Relaxed structures from a DFT study of these cases:
- a layer of atomic F on the Si-terminated TaSi2(10-12) surface; 9.8 F atoms/nm²
- subsurface interstitial F under the Si-terminated TaSi2(10-12) surface
- inward diffusion of F at the Si-terminated TaSi2(10-12) surface
- outward diffusion of F at the Si-terminated TaSi2(10-12) surface
- the transition state for diffusion of F into the Si-terminated TaSi2(10-12) surface

They can include metastable forms, forms that only their symmetry keeps from distorting, and reference structures, such as a clean host or a free molecule. Many lattices were held, and may come from another functional. Learned potentials proposed many of the starting structures, and made any amorphous part.

A slab (10 F, 52 Si and 24 Ta atoms), relaxed in rev-vdW-DF2 with the first 24 atoms held:
86
Lattice="9.6002 0 0 0 10.607 0 0 0 23.9" pbc="T T F"
Si 1.147 6.573 5.538
Si 5.947 6.573 5.538
Si 3.547 10.157 5.5
Si 8.347 10.157 5.5
Si 2.4 2.47 5.988
Si 7.2 2.47 5.988
Si 3.654 5.536 6.361
Si 8.454 5.536 6.361
Ta 1.2 9.047 6.38
Ta 6 9.047 6.38
Ta 0 1.433 6.81
Ta 4.8 1.433 6.81
Ta 1.2 4.425 7.24
Ta 6 4.425 7.24
Si 3.654 7.937 7.259
Si 8.454 7.937 7.259
Si 2.4 0.395 7.632
Si 7.2 0.395 7.632
Si 3.547 3.315 8.12
Si 8.347 3.315 8.12
Si 1.147 6.899 8.082
Si 5.947 6.899 8.082
Si 0 9.819 8.569
Si 4.8 9.819 8.569
Si 1.246 2.265 8.94
Si 6.06 2.262 8.917
Ta 3.584 5.786 8.99
Ta 8.4 5.789 8.977
Ta 2.384 8.774 9.409
Ta 7.187 8.767 9.414
Ta 3.598 1.161 9.826
Ta 8.402 1.17 9.834
Si 1.229 4.676 9.834
Si 6.06 4.66 9.808
Si 0.003 7.755 10.233
Si 4.796 7.754 10.203
Si 1.148 0.064 10.723
Si 5.948 0.064 10.686
Si 3.554 3.637 10.669
Si 8.343 3.661 10.708
Si 7.195 6.564 11.136
Si 2.363 6.549 11.189
Ta 6.004 2.534 11.538
Si 3.645 9.645 11.548
Si 8.461 9.637 11.538
Ta 1.187 2.559 11.592
Ta 4.812 5.545 11.917
Ta 9.588 5.536 12.001
Si 8.421 1.445 12.431
Si 3.686 1.454 12.412
Ta 6.011 8.509 12.381
Ta 1.203 8.52 12.465
Si 7.167 4.433 12.84
Si 2.527 4.483 12.799
Si 5.902 0.346 13.202
Si 3.604 7.44 13.152
Si 8.284 7.459 13.245
Si 1.15 0.363 13.305
Si 9.5 3.228 13.841
Si 4.805 3.284 13.784
Si 6.118 6.365 14.084
Ta 3.567 9.925 14.132
Ta 8.365 9.911 14.115
F 0.615 5.783 14.239
Ta 2.345 2.322 14.401
Ta 7.106 2.176 14.554
Si 1.914 7.04 14.771
Ta 8.298 5.291 14.933
Ta 3.833 5.301 14.994
Si 1.139 9.197 15.171
Si 4.882 8 15.252
Si 4.677 1.341 15.424
Si 9.593 1.279 15.424
Si 6.29 10.085 15.709
Si 8.572 7.863 15.796
Si 1.773 4.192 15.932
F 0.288 4.733 16.576
F 4.379 7.042 16.605
Si 6.485 3.518 16.678
F 4.982 4.372 16.688
F 7.324 5.029 16.862
F 4.307 1.727 16.995
F 0.159 1.275 17.054
F 6.284 10.046 17.342
F 8.448 8.136 17.402
F 6.554 3.063 18.212

A slab (10 F, 52 Si and 24 Ta atoms), relaxed in rev-vdW-DF2 with the first 24 atoms held:
86
Lattice="9.6002 0 0 0 10.607 0 0 0 23.9" pbc="T T F"
Si 1.147 6.573 5.538
Si 5.947 6.573 5.538
Si 3.547 10.157 5.5
Si 8.347 10.157 5.5
Si 2.4 2.47 5.988
Si 7.2 2.47 5.988
Si 3.654 5.536 6.361
Si 8.454 5.536 6.361
Ta 1.2 9.047 6.38
Ta 6 9.047 6.38
Ta 0 1.433 6.81
Ta 4.8 1.433 6.81
Ta 1.2 4.425 7.24
Ta 6 4.425 7.24
Si 3.654 7.937 7.259
Si 8.454 7.937 7.259
Si 2.4 0.395 7.632
Si 7.2 0.395 7.632
Si 3.547 3.315 8.12
Si 8.347 3.315 8.12
Si 1.147 6.899 8.082
Si 5.947 6.899 8.082
Si 0 9.819 8.569
Si 4.8 9.819 8.569
Si 1.243 2.264 8.937
Si 6.052 2.264 8.929
Ta 3.595 5.789 8.975
Ta 8.401 5.783 8.996
Ta 2.391 8.786 9.4
Ta 7.183 8.775 9.412
Ta 3.605 1.164 9.839
Ta 8.398 1.158 9.841
Si 6.047 4.669 9.826
Si 1.261 4.664 9.851
Si 4.801 7.755 10.236
Si 9.593 7.777 10.214
Si 3.551 3.659 10.621
Si 1.146 0.053 10.729
Si 5.943 0.056 10.705
Si 8.305 3.627 10.683
Si 2.393 6.689 11.067
Si 7.173 6.585 11.168
Si 8.441 9.627 11.549
Ta 1.196 2.51 11.57
Ta 5.986 2.545 11.559
Si 3.654 9.616 11.565
Ta 9.479 5.547 11.847
Ta 4.804 5.561 11.966
Si 3.697 1.421 12.439
Si 8.45 1.424 12.444
Ta 5.993 8.497 12.438
Ta 1.161 8.51 12.464
Si 2.827 4.184 12.883
Si 7.228 4.434 12.875
F 1.537 5.368 13.065
Si 5.945 0.351 13.2
Si 1.169 0.358 13.302
Si 8.367 7.401 13.303
Si 3.427 7.35 13.366
Si 9.544 3.302 13.834
Si 4.954 3.268 13.94
Si 6.147 6.319 14.137
Ta 3.596 9.91 14.134
Ta 8.403 9.885 14.126
Ta 2.399 2.257 14.474
Ta 7.184 2.13 14.598
Si 1.246 6.733 14.868
Ta 8.453 5.337 15.006
Ta 3.859 5.261 15.076
Si 1.233 9.128 15.148
Si 4.81 7.927 15.241
Si 0.05 1.236 15.421
Si 4.714 1.311 15.479
Si 1.454 4.368 15.599
Si 6.286 10.017 15.664
Si 8.684 7.857 15.848
F 4.231 6.965 16.599
Si 6.551 3.531 16.711
F 5.007 4.337 16.754
F 0.24 4.489 16.795
F 7.337 5.055 16.89
F 0.301 1.226 17.041
F 4.359 1.644 17.061
F 6.271 9.899 17.296
F 8.631 8.109 17.458
F 6.629 3.058 18.24

A slab (10 F, 52 Si and 24 Ta atoms), relaxed in rev-vdW-DF2 with the first 24 atoms held:
86
Lattice="9.6002 0 0 0 10.607 0 0 0 23.9" pbc="T T F"
Si 1.147 6.573 5.538
Si 5.947 6.573 5.538
Si 3.547 10.157 5.5
Si 8.347 10.157 5.5
Si 2.4 2.47 5.988
Si 7.2 2.47 5.988
Si 3.654 5.536 6.361
Si 8.454 5.536 6.361
Ta 1.2 9.047 6.38
Ta 6 9.047 6.38
Ta 0 1.433 6.81
Ta 4.8 1.433 6.81
Ta 1.2 4.425 7.24
Ta 6 4.425 7.24
Si 3.654 7.937 7.259
Si 8.454 7.937 7.259
Si 2.4 0.395 7.632
Si 7.2 0.395 7.632
Si 3.547 3.315 8.12
Si 8.347 3.315 8.12
Si 1.147 6.899 8.082
Si 5.947 6.899 8.082
Si 0 9.819 8.569
Si 4.8 9.819 8.569
Si 1.243 2.267 8.931
Si 6.06 2.263 8.911
Ta 3.589 5.791 8.973
Ta 8.402 5.788 8.988
Ta 2.394 8.769 9.416
Ta 7.189 8.769 9.424
Ta 3.591 1.162 9.838
Ta 8.39 1.159 9.818
Si 1.241 4.681 9.835
Si 6.062 4.659 9.82
Si 4.792 7.745 10.228
Si 0.001 7.777 10.22
Si 5.936 0.049 10.701
Si 1.139 0.059 10.691
Si 8.376 3.648 10.726
Si 3.562 3.654 10.655
Si 7.21 6.574 11.143
Si 2.374 6.576 11.154
Ta 1.241 2.517 11.515
Ta 5.992 2.522 11.525
Si 3.654 9.636 11.573
Si 8.451 9.671 11.565
Ta 4.807 5.541 11.954
Ta 0.021 5.559 12.081
Si 3.677 1.439 12.44
Si 8.457 1.497 12.425
Ta 1.19 8.543 12.433
Ta 6.013 8.495 12.399
Si 7.126 4.429 12.815
Si 2.472 4.508 12.758
Si 5.967 0.33 13.224
Si 1.124 0.452 13.23
Si 3.543 7.418 13.276
Si 8.268 7.43 13.274
F 0.06 4.014 13.611
Si 4.787 3.325 13.721
Si 6.129 6.364 14.124
Ta 8.429 9.872 14.158
Ta 3.564 9.964 14.172
Si 1.38 6.44 14.398
Ta 7.091 2.249 14.507
Ta 2.388 2.36 14.48
Ta 8.489 5.143 14.894
Ta 3.734 5.298 14.92
Si 1.192 8.792 15.011
Si 9.553 1.615 15.087
Si 4.779 7.928 15.292
Si 4.826 1.342 15.415
Si 6.257 9.9 15.716
Si 8.77 7.7 15.754
Si 1.778 0.285 16.027
Si 1.358 4.458 15.955
F 4 6.934 16.519
Si 6.52 3.644 16.604
F 5.037 4.503 16.646
F 7.506 5.079 16.839
F 4.398 1.756 16.968
F 8.513 7.841 17.354
F 6.278 9.934 17.352
F 1.928 0.059 17.622
F 1.505 4.732 17.563
F 6.609 3.142 18.123

A slab (10 F, 52 Si and 24 Ta atoms), relaxed in rev-vdW-DF2 with the first 24 atoms held:
86
Lattice="9.6002 0 0 0 10.607 0 0 0 23.9" pbc="T T F"
Si 1.147 6.573 5.538
Si 5.947 6.573 5.538
Si 3.547 10.157 5.5
Si 8.347 10.157 5.5
Si 2.4 2.47 5.988
Si 7.2 2.47 5.988
Si 3.654 5.536 6.361
Si 8.454 5.536 6.361
Ta 1.2 9.047 6.38
Ta 6 9.047 6.38
Ta 0 1.433 6.81
Ta 4.8 1.433 6.81
Ta 1.2 4.425 7.24
Ta 6 4.425 7.24
Si 3.654 7.937 7.259
Si 8.454 7.937 7.259
Si 2.4 0.395 7.632
Si 7.2 0.395 7.632
Si 3.547 3.315 8.12
Si 8.347 3.315 8.12
Si 1.147 6.899 8.082
Si 5.947 6.899 8.082
Si 0 9.819 8.569
Si 4.8 9.819 8.569
Si 1.245 2.26 8.942
Si 6.053 2.265 8.935
Ta 3.588 5.791 8.979
Ta 8.385 5.793 8.987
Ta 2.387 8.773 9.395
Ta 7.186 8.778 9.403
Ta 3.601 1.166 9.824
Ta 8.399 1.169 9.829
Si 1.244 4.666 9.827
Si 6.056 4.67 9.825
Si 4.8 7.758 10.248
Si 9.576 7.755 10.206
Si 5.943 0.05 10.716
Si 1.141 0.061 10.729
Si 3.542 3.645 10.669
Si 8.342 3.659 10.686
Si 2.373 6.581 11.133
Si 7.159 6.617 11.151
Si 3.628 9.644 11.526
Si 8.462 9.638 11.518
Ta 1.209 2.543 11.604
Ta 6.014 2.532 11.563
Ta 4.786 5.545 11.944
Ta 9.58 5.585 11.951
Si 3.683 1.428 12.409
Ta 1.153 8.506 12.385
Si 8.459 1.417 12.457
Ta 5.919 8.519 12.518
Si 2.388 4.541 12.775
Si 7.21 4.48 12.833
Si 6.029 0.394 13.243
Si 3.464 7.384 13.244
Si 8.229 7.397 13.31
Si 1.182 0.313 13.402
Si 4.818 3.273 13.827
Si 9.568 3.33 13.849
Ta 3.658 9.864 14.035
Ta 8.472 9.834 14.099
Si 6.057 6.164 14.158
Si 1.174 6.385 14.225
Ta 2.4 2.304 14.396
Ta 7.154 2.302 14.574
F 5.387 8.75 14.778
Ta 3.657 5.292 14.89
Ta 8.429 5.325 14.993
Si 1.247 8.786 15.003
Si 4.733 1.252 15.378
Si 9.554 1.302 15.388
Si 1.403 4.363 15.625
Si 8.663 7.855 15.839
Si 3.15 7.577 15.929
Si 7.243 0.214 16.065
Si 6.404 3.675 16.661
F 4.876 4.46 16.683
F 0.206 4.553 16.819
F 0.527 1.228 16.929
F 4.342 1.706 16.928
F 7.263 5.142 16.898
F 3.713 8.385 17.224
F 8.667 8.084 17.457
F 7.037 10.547 17.638
F 6.459 3.148 18.175

A slab (10 F, 52 Si and 24 Ta atoms), relaxed in rev-vdW-DF2 with the first 24 atoms held:
86
Lattice="9.6002 0 0 0 10.607 0 0 0 23.9" pbc="T T F"
Si 1.147 6.573 5.538
Si 5.947 6.573 5.538
Si 3.547 10.157 5.5
Si 8.347 10.157 5.5
Si 2.4 2.47 5.988
Si 7.2 2.47 5.988
Si 3.654 5.536 6.361
Si 8.454 5.536 6.361
Ta 1.2 9.047 6.38
Ta 6 9.047 6.38
Ta 0 1.433 6.81
Ta 4.8 1.433 6.81
Ta 1.2 4.425 7.24
Ta 6 4.425 7.24
Si 3.654 7.937 7.259
Si 8.454 7.937 7.259
Si 2.4 0.395 7.632
Si 7.2 0.395 7.632
Si 3.547 3.315 8.12
Si 8.347 3.315 8.12
Si 1.147 6.899 8.082
Si 5.947 6.899 8.082
Si 0 9.819 8.569
Si 4.8 9.819 8.569
Si 1.263 2.321 8.916
Si 6.059 2.281 8.927
Ta 3.59 5.795 8.988
Ta 8.403 5.797 8.993
Ta 2.401 8.761 9.42
Ta 7.205 8.779 9.437
Ta 3.622 1.179 9.823
Si 1.258 4.7 9.844
Si 6.063 4.683 9.827
Ta 8.411 1.179 9.852
Si 4.804 7.756 10.242
Si 0.026 7.786 10.264
Si 1.203 0.159 10.383
Si 5.936 0.057 10.722
Si 3.539 3.652 10.674
Si 8.36 3.671 10.698
Si 2.386 6.607 11.172
Si 7.206 6.577 11.179
Ta 6.015 2.542 11.555
Ta 1.214 2.588 11.594
Si 3.654 9.629 11.591
Si 8.446 9.63 11.616
Ta 4.797 5.531 11.959
Ta 0.011 5.579 12.004
F 1.231 0.396 12.137
Si 8.381 1.477 12.437
Ta 6.006 8.496 12.417
Si 3.686 1.462 12.464
Ta 1.172 8.495 12.56
Si 7.242 4.446 12.846
Si 2.421 4.521 12.806
Si 5.993 0.328 13.258
Si 3.552 7.396 13.325
Si 8.281 7.425 13.367
Si 4.828 3.321 13.765
Si 0.038 3.254 13.858
Si 6.14 6.306 14.088
Si 1.264 6.353 14.233
Ta 3.65 9.871 14.169
Ta 8.379 9.884 14.215
Si 1.224 0.112 14.489
Ta 2.442 2.336 14.551
Ta 7.138 2.26 14.552
Ta 3.735 5.293 14.925
Ta 8.479 5.259 14.969
Si 4.835 1.272 15.321
Si 4.911 7.878 15.316
Si 1.434 8.542 15.33
Si 9.359 1.457 15.703
Si 1.443 4.397 15.65
Si 6.239 9.83 15.825
Si 8.8 7.795 15.863
F 3.758 1.932 16.53
F 4.077 6.896 16.52
Si 6.447 3.634 16.616
F 4.907 4.403 16.651
F 0.185 4.585 16.799
F 7.254 5.135 16.85
F 9.586 1.481 17.318
F 8.4 7.91 17.444
F 6.233 9.973 17.454
F 6.467 3.094 18.129

A slab (10 F, 52 Si and 24 Ta atoms), relaxed in rev-vdW-DF2 with the first 24 atoms held:
86
Lattice="9.6002 0 0 0 10.607 0 0 0 23.9" pbc="T T F"
Si 1.147 6.573 5.538
Si 5.947 6.573 5.538
Si 3.547 10.157 5.5
Si 8.347 10.157 5.5
Si 2.4 2.47 5.988
Si 7.2 2.47 5.988
Si 3.654 5.536 6.361
Si 8.454 5.536 6.361
Ta 1.2 9.047 6.38
Ta 6 9.047 6.38
Ta 0 1.433 6.81
Ta 4.8 1.433 6.81
Ta 1.2 4.425 7.24
Ta 6 4.425 7.24
Si 3.654 7.937 7.259
Si 8.454 7.937 7.259
Si 2.4 0.395 7.632
Si 7.2 0.395 7.632
Si 3.547 3.315 8.12
Si 8.347 3.315 8.12
Si 1.147 6.899 8.082
Si 5.947 6.899 8.082
Si 0 9.819 8.569
Si 4.8 9.819 8.569
Si 1.233 2.25 8.946
Si 6.052 2.263 8.952
Ta 3.616 5.772 8.961
Ta 8.405 5.793 9.004
Ta 2.385 8.787 9.385
Ta 7.17 8.765 9.424
Ta 8.397 1.142 9.838
Ta 3.579 1.153 9.834
Si 1.272 4.656 9.786
Si 6.058 4.668 9.863
Si 4.796 7.746 10.21
Si 9.579 7.802 10.169
Si 1.121 0.058 10.709
Si 5.926 0.081 10.691
Si 3.544 3.636 10.695
Si 8.343 3.62 10.691
Si 2.429 6.566 11.106
Si 7.171 6.559 11.188
Si 3.629 9.596 11.549
Si 8.421 9.641 11.537
Ta 1.152 2.531 11.597
Ta 5.974 2.567 11.599
Ta 0.097 5.673 11.803
Ta 4.768 5.552 11.975
Si 3.577 1.393 12.395
Ta 1.158 8.475 12.397
Ta 5.969 8.499 12.411
Si 8.339 1.503 12.489
Si 2.34 4.523 12.793
Si 5.858 0.336 13.181
Si 1.085 0.269 13.343
F 8.777 4.534 13.257
Si 3.482 7.397 13.257
Si 8.325 7.383 13.288
Si 6.376 4.343 13.67
Si 4.613 2.958 13.922
Ta 8.303 9.824 14.098
Ta 3.513 9.881 14.141
Si 9.4 2.952 14.348
Si 1.226 6.446 14.271
Si 6.103 6.594 14.267
Ta 2.248 2.261 14.413
Ta 7.023 2.01 14.751
Ta 3.697 5.191 14.891
Si 1.205 8.843 15.039
Ta 8.356 5.378 15.168
Si 4.461 7.868 15.384
Si 9.573 0.911 15.568
Si 4.53 1.208 15.614
Si 1.352 4.432 15.611
Si 6.151 9.954 15.576
Si 8.652 7.871 15.868
F 3.79 6.824 16.587
F 4.869 4.319 16.679
Si 6.351 3.455 16.832
F 0.266 4.774 16.904
F 7.234 4.978 16.947
F 0.332 0.869 17.157
F 4.206 1.585 17.185
F 6.108 9.674 17.2
F 8.658 8.233 17.461
F 6.336 3.138 18.4

A slab (10 F, 52 Si and 24 Ta atoms), relaxed in rev-vdW-DF2 with the first 24 atoms held:
86
Lattice="9.6002 0 0 0 10.607 0 0 0 23.9" pbc="T T F"
Si 1.147 6.573 5.538
Si 5.947 6.573 5.538
Si 3.547 10.157 5.5
Si 8.347 10.157 5.5
Si 2.4 2.47 5.988
Si 7.2 2.47 5.988
Si 3.654 5.536 6.361
Si 8.454 5.536 6.361
Ta 1.2 9.047 6.38
Ta 6 9.047 6.38
Ta 0 1.433 6.81
Ta 4.8 1.433 6.81
Ta 1.2 4.425 7.24
Ta 6 4.425 7.24
Si 3.654 7.937 7.259
Si 8.454 7.937 7.259
Si 2.4 0.395 7.632
Si 7.2 0.395 7.632
Si 3.547 3.315 8.12
Si 8.347 3.315 8.12
Si 1.147 6.899 8.082
Si 5.947 6.899 8.082
Si 0 9.819 8.569
Si 4.8 9.819 8.569
Si 1.247 2.263 8.947
Si 6.055 2.255 8.931
Ta 3.579 5.78 8.969
Ta 8.394 5.779 8.965
Ta 2.382 8.775 9.41
Ta 7.189 8.777 9.406
Ta 3.616 1.172 9.824
Ta 8.395 1.161 9.838
Si 1.239 4.685 9.839
Si 6.045 4.656 9.808
Si 4.794 7.743 10.226
Si 9.584 7.738 10.252
Si 1.14 0.085 10.706
Si 5.972 0.056 10.735
Si 3.523 3.643 10.666
Si 8.358 3.661 10.697
Si 7.105 6.568 11.046
Si 2.397 6.572 11.154
Si 3.687 9.639 11.504
Ta 5.989 2.547 11.558
Ta 1.179 2.568 11.609
Si 8.457 9.571 11.573
Ta 4.769 5.535 11.911
Ta 9.596 5.577 12.03
Si 3.668 1.461 12.43
Ta 1.277 8.562 12.38
Si 8.44 1.411 12.453
Ta 6.013 8.506 12.466
Si 2.396 4.537 12.798
Si 7.154 4.461 12.811
Si 5.916 0.34 13.321
Si 1.139 0.392 13.305
F 8.506 6.991 13.279
Si 3.588 7.408 13.3
Si 4.755 3.295 13.85
Si 9.538 3.36 13.935
Ta 3.497 9.925 14.031
Si 5.91 6.199 14.121
Ta 8.401 9.868 14.134
Si 1.322 6.465 14.339
Ta 2.36 2.322 14.437
Ta 7.13 2.273 14.566
Ta 8.41 5.505 14.786
Ta 3.645 5.307 14.954
Si 1.306 8.92 15.002
Si 6.806 8.114 15.132
Si 9.505 1.282 15.288
Si 4.68 1.227 15.401
Si 4.51 8.068 15.504
Si 1.296 4.4 15.736
Si 9.14 7.809 15.956
Si 7.364 0.351 16.16
F 1.109 1.434 16.472
Si 6.556 3.679 16.64
F 3.809 6.943 16.627
F 5.076 4.536 16.698
F 7.63 5.041 16.792
F 4.515 1.495 17.024
F 0.757 4.226 17.272
F 9.025 7.993 17.567
F 7.162 0.007 17.724
F 6.623 3.216 18.174

A slab (10 F, 52 Si and 24 Ta atoms), relaxed in rev-vdW-DF2 with the first 24 atoms held:
86
Lattice="9.6002 0 0 0 10.607 0 0 0 23.9" pbc="T T F"
Si 1.147 6.573 5.538
Si 5.947 6.573 5.538
Si 3.547 10.157 5.5
Si 8.347 10.157 5.5
Si 2.4 2.47 5.988
Si 7.2 2.47 5.988
Si 3.654 5.536 6.361
Si 8.454 5.536 6.361
Ta 1.2 9.047 6.38
Ta 6 9.047 6.38
Ta 0 1.433 6.81
Ta 4.8 1.433 6.81
Ta 1.2 4.425 7.24
Ta 6 4.425 7.24
Si 3.654 7.937 7.259
Si 8.454 7.937 7.259
Si 2.4 0.395 7.632
Si 7.2 0.395 7.632
Si 3.547 3.315 8.12
Si 8.347 3.315 8.12
Si 1.147 6.899 8.082
Si 5.947 6.899 8.082
Si 0 9.819 8.569
Si 4.8 9.819 8.569
Si 1.243 2.262 8.948
Si 6.057 2.291 8.922
Ta 3.582 5.791 8.973
Ta 8.386 5.792 8.991
Ta 2.402 8.778 9.426
Ta 7.2 8.756 9.396
Ta 3.606 1.17 9.836
Ta 8.396 1.155 9.845
Si 1.23 4.678 9.83
Si 6.056 4.692 9.81
Si 9.581 7.756 10.211
Si 4.812 7.736 10.255
Si 5.942 0.028 10.599
Si 1.137 0.043 10.736
Si 3.521 3.658 10.658
Si 8.317 3.66 10.698
Si 2.395 6.568 11.15
Si 7.186 6.601 11.186
Ta 5.978 2.579 11.526
Ta 1.185 2.545 11.595
Si 3.685 9.644 11.59
Si 8.397 9.598 11.596
Ta 4.79 5.525 11.942
Ta 9.585 5.567 11.99
Si 3.529 1.447 12.387
Si 8.523 1.368 12.441
Ta 1.177 8.483 12.373
Ta 5.975 8.519 12.49
Si 2.383 4.529 12.81
Si 7.191 4.46 12.84
F 5.888 0.996 12.958
Si 3.508 7.371 13.307
Si 1.116 0.289 13.419
Si 8.323 7.389 13.354
Si 9.535 3.276 13.828
Si 4.767 3.363 13.756
Si 6.061 6.346 14.107
Ta 3.469 9.843 14.131
Ta 8.417 9.804 14.191
Si 1.243 6.384 14.288
Ta 7.058 2.175 14.418
Ta 2.382 2.256 14.426
Si 5.998 10.214 14.684
Ta 3.693 5.283 14.938
Ta 8.44 5.26 14.959
Si 1.258 8.817 14.998
Si 9.451 1.27 15.418
Si 4.762 7.945 15.438
Si 4.559 1.31 15.555
Si 1.403 4.31 15.601
Si 8.926 7.646 15.948
Si 6.831 8.695 16.362
Si 6.448 3.518 16.562
F 3.946 6.823 16.557
F 4.901 4.265 16.654
F 0.163 4.488 16.763
F 7.221 5.043 16.79
F 0.283 1.335 16.995
F 4.606 1.198 17.191
F 9.556 7.691 17.476
F 6.815 9.325 17.858
F 6.6 2.993 18.068

A slab (10 F, 52 Si and 24 Ta atoms), relaxed in rev-vdW-DF2 with the first 24 atoms held:
86
Lattice="9.6002 0 0 0 10.607 0 0 0 23.9" pbc="T T F"
Si 1.147 6.573 5.538
Si 5.947 6.573 5.538
Si 3.547 10.157 5.5
Si 8.347 10.157 5.5
Si 2.4 2.47 5.988
Si 7.2 2.47 5.988
Si 3.654 5.536 6.361
Si 8.454 5.536 6.361
Ta 1.2 9.047 6.38
Ta 6 9.047 6.38
Ta 0 1.433 6.81
Ta 4.8 1.433 6.81
Ta 1.2 4.425 7.24
Ta 6 4.425 7.24
Si 3.654 7.937 7.259
Si 8.454 7.937 7.259
Si 2.4 0.395 7.632
Si 7.2 0.395 7.632
Si 3.547 3.315 8.12
Si 8.347 3.315 8.12
Si 1.147 6.899 8.082
Si 5.947 6.899 8.082
Si 0 9.819 8.569
Si 4.8 9.819 8.569
Si 1.252 2.267 8.919
Si 6.056 2.264 8.923
Ta 3.587 5.789 8.974
Ta 8.391 5.794 8.986
Ta 2.391 8.77 9.408
Ta 7.186 8.777 9.416
Ta 3.599 1.157 9.819
Ta 8.4 1.163 9.844
Si 1.242 4.68 9.83
Si 6.054 4.669 9.82
Si 4.794 7.75 10.233
Si 9.593 7.764 10.217
Si 1.152 0.06 10.706
Si 5.942 0.061 10.718
Si 3.548 3.639 10.666
Si 8.348 3.657 10.683
Si 2.359 6.578 11.131
Si 7.181 6.584 11.157
Ta 6.017 2.551 11.549
Ta 1.216 2.543 11.551
Si 3.637 9.631 11.561
Si 8.436 9.625 11.568
Ta 4.78 5.539 11.939
Ta 9.58 5.559 12.002
Si 3.702 1.429 12.401
Si 8.478 1.448 12.448
Ta 1.173 8.525 12.429
Ta 5.987 8.513 12.427
Si 2.398 4.535 12.771
Si 7.199 4.485 12.795
Si 5.965 0.345 13.275
Si 1.078 0.403 13.275
Si 3.498 7.407 13.273
Si 8.269 7.453 13.291
Si 4.81 3.315 13.77
Si 9.593 3.313 13.76
Si 6.086 6.316 14.089
Ta 3.567 9.94 14.139
Ta 8.367 9.925 14.172
Si 1.233 6.352 14.299
Ta 2.448 2.29 14.391
Ta 7.145 2.317 14.484
Ta 8.434 5.25 14.947
Ta 3.684 5.284 14.912
Si 1.194 8.867 15
Si 4.676 7.829 15.292
Si 4.884 1.264 15.415
Si 1.418 4.248 15.614
F 8.316 0.954 15.66
Si 6.158 9.612 15.702
Si 1.493 0.504 15.818
Si 8.777 7.779 15.812
Si 6.44 3.666 16.585
F 4.883 4.387 16.642
F 3.916 6.881 16.551
F 0.156 4.463 16.748
F 7.214 5.188 16.833
F 4.405 1.601 16.967
F 6.204 9.774 17.331
F 1.082 0.341 17.377
F 8.65 7.954 17.428
F 6.574 3.12 18.086

A slab (10 F, 52 Si and 24 Ta atoms), relaxed in rev-vdW-DF2 with the first 24 atoms held:
86
Lattice="9.6002 0 0 0 10.607 0 0 0 23.9" pbc="T T F"
Si 1.147 6.573 5.538
Si 5.947 6.573 5.538
Si 3.547 10.157 5.5
Si 8.347 10.157 5.5
Si 2.4 2.47 5.988
Si 7.2 2.47 5.988
Si 3.654 5.536 6.361
Si 8.454 5.536 6.361
Ta 1.2 9.047 6.38
Ta 6 9.047 6.38
Ta 0 1.433 6.81
Ta 4.8 1.433 6.81
Ta 1.2 4.425 7.24
Ta 6 4.425 7.24
Si 3.654 7.937 7.259
Si 8.454 7.937 7.259
Si 2.4 0.395 7.632
Si 7.2 0.395 7.632
Si 3.547 3.315 8.12
Si 8.347 3.315 8.12
Si 1.147 6.899 8.082
Si 5.947 6.899 8.082
Si 0 9.819 8.569
Si 4.8 9.819 8.569
Si 1.249 2.285 8.938
Si 6.055 2.263 8.932
Ta 3.585 5.793 8.988
Ta 8.386 5.793 8.977
Ta 2.403 8.754 9.4
Ta 7.207 8.777 9.432
Ta 3.597 1.149 9.831
Si 1.25 4.69 9.814
Si 6.03 4.675 9.818
Ta 8.406 1.174 9.854
Si 4.798 7.755 10.238
Si 0.014 7.748 10.252
Si 1.153 0.03 10.623
Si 5.939 0.052 10.679
Si 3.507 3.642 10.655
Si 8.307 3.665 10.68
Si 7.171 6.553 11.144
Si 2.374 6.613 11.175
Ta 1.149 2.568 11.579
Ta 5.963 2.551 11.553
Si 3.584 9.618 11.602
Si 8.499 9.66 11.602
Ta 9.596 5.54 11.928
Ta 4.765 5.531 11.955
Si 3.697 1.403 12.421
Si 8.276 1.466 12.416
Ta 6.002 8.482 12.429
Ta 1.164 8.512 12.519
Si 2.421 4.466 12.773
Si 7.187 4.469 12.875
F 1.02 0.954 13.02
Si 5.889 0.344 13.15
Si 8.3 7.395 13.234
Si 3.528 7.421 13.371
Si 4.779 3.292 13.785
Si 9.467 3.398 13.821
Si 1.313 6.275 14.129
Si 6.068 6.307 14.114
Ta 3.721 9.894 14.182
Ta 8.163 9.885 14.193
Ta 2.227 2.165 14.344
Ta 7.109 2.141 14.58
Ta 3.714 5.265 14.922
Si 1.23 10.036 14.883
Ta 8.451 5.445 14.994
Si 0.011 7.939 15.279
Si 4.522 1.507 15.495
Si 4.85 7.897 15.457
Si 9.434 1.345 15.605
Si 1.467 4.258 15.61
Si 6.085 10.323 15.7
Si 7.259 7.861 16.004
F 4.987 4.412 16.647
F 3.945 6.833 16.551
Si 6.481 3.55 16.691
F 0.268 4.629 16.761
F 7.368 5.01 16.889
F 4.225 1.858 17.078
F 9.578 1.326 17.235
F 6.091 10.302 17.338
F 7.474 7.927 17.621
F 6.502 3.084 18.222
